Calculated properties

formula  space group  system  functional  remark  result
S1 Se2 Te1 Ti2  No. 6  -  r2SCAN+D3(BJ)  -  density 4.976 g/cm³; mean distance to the nearest neighbour 2.543 Å; lattice constant a 6.070 Å; lattice constant b 3.498 Å; lattice constant c 12.99 Å; β of the conventional cell 90.02 °
NiSi2  Fm-3m  -  DFT-r2SCAN  -  density of states within about 0.4 eV of the Fermi level 0.262 states/eV per atom
As2 Cr1 Nb1 W2  No. 99  -  PET-OMat-S (machine-learned potential)  -  bulk modulus 156 GPa
Co1 Pt1 Si2  No. 26  -  DFT-PBEsol  -  density of states within about 0.4 eV of the Fermi level 0.266 states/eV per atom
WMoSe4  P-6m2  -  rVV10  -  bulk modulus 51 GPa
HgZnSiS4  I-4  -  DFT-PBEsol  -  formation energy -0.6 eV per atom
S2 Ta1  -  two-dimensional structure, untwisted bilayer, S facing a hollow of the other layer  PBE+D3(BJ)  -  density of states within about 0.2 eV of the Fermi level 0.734 states/eV per atom; binding energy of the two layers 0.521 J/m²
ordered GaAs0.5P0.5  No. 115  -  DFT-PBE  -  electron effective mass 0.05 electron masses
As1 Ga1 In1 P1  No. 6  -  MS2  doubtful: the gap is so narrow that the bands may be inverted  electron effective mass 0.04 electron masses
Zr2TaNbN4  P21/m  2 + 2 superlattice  DFT-r2SCAN  -  formation energy -1.6 eV per atom
Al1 Ga2 In1 Sb4  No. 25  3:3 superlattice  SevenNet-0 (machine-learned potential)  -  formation energy -0.1 eV per atom
2H-BaMnO3  P63/mmc  -  DFT (LDA)  not the ground state; doubtful: it includes the strain energy of another functional's geometry  formation energy -2.7 eV per atom
Al3 As2 In1 P2  No. 38  1:1 superlattice  DFT-PBEsol  -  volume 23 Å³ per atom
Cd2 O8 S1 Se1  No. 12  2:2 superlattice  DFT (LDA)  doubtful: it includes the strain energy of another functional's geometry  formation energy -1.4 eV per atom
NbWGe2Si2  Cmmm  -  SCAN  doubtful: it includes the strain energy of another functional's geometry  formation energy -0.2 eV per atom
GaTe  -  sheet, two layers, parallel, Te over Ga  HSE06@PBE  doubtful  electron affinity 3.8 eV
Bi1 Ni2 Sn1  No. 164  4:4 superlattice  optB88-vdW  -  density of states within about 0.4 eV of the Fermi level 0.557 states/eV per atom
TaMoAs2  P21/m  -  TPSS  -  computed band gap 0.0 eV
Cd1 Cl2  -  two-dimensional structure  HSE03  -  computed smallest direct gap 5.135 eV
A15 Nb3Au  -  -  DFT-PBE  -  formation energy -0.1 eV per atom
Ge4 S2 Se1 Te1  No. 6  3:3 superlattice  DFT-PBEsol  -  mean distance from Te to its 6 nearest neighbours 2.920 Å; mean distance from Se to its 6 nearest neighbours 2.809 Å
Ag1 Pt1  No. 59  2:2 superlattice  EAM (force field)  doubtful: it relaxed to a cell whose proportions differ from the given one's by over 8%  volume 16 Å³ per atom
HfGeSi2O8  Pmm2  2 + 2 superlattice  DFT-PBEsol  -  volume 9 Å³ per atom
Bi1 Hf1 Zn1  No. 59  2:2 superlattice  DFT-PBEsol  -  formation energy 0.0 eV per atom
Pt1 Se2  -  two-dimensional structure, bilayer, 180° twist, Se above subsurface Se  PBE+D3(BJ)  -  binding energy of the two layers 0.521 J/m²
Cs1 Na1 S1  No. 129  -  DFT-PBEsol  -  computed band gap 2.3 eV
Cd1 Mg1 Pb1 Te4 Zn1  No. 8  1:1 superlattice  DFT-PBE  doubtful  hole mass (harmonic mean over directions) 0.851 m_e
As1 Rh1 Y1  No. 109  -  vdW-DF2  -  volume 22 Å³ per atom
ordered InSb0.5As0.5  No. 156  1:1 superlattice  DFT-PBE  -  volume 33 Å³ per atom
MnFeW2Si4  Pmc21  2 + 2 superlattice  DFT-PBEsol  -  mean distance from Fe to its 7 nearest neighbours 2.482 Å
MoTe2  -  sheet, two layers, turned 180°, Te over a hollow  HSE06@PBE  doubtful: the step to a band edge, which was taken from another method's bands, may not hold here  computed band gap 1.5 eV
FeMnB2  Pmn21  -  RPBE  -  computed band gap 0.0 eV